DFT results

1. free-standing (001) slab of monoclinic (P21/c) ZrO2 with 6 cation layers, 2×1 cell, bare, doped with 1 Hf for Zr per 54 Å² cell, dopants in the outermost cation layer: r²SCAN on r²SCAN+rVV10 geometries (remark: the same calculation in r2SCAN+rVV10 missed its lab check) segregation energy from the film's middle (negative if favorable) 0.058 eV per Hf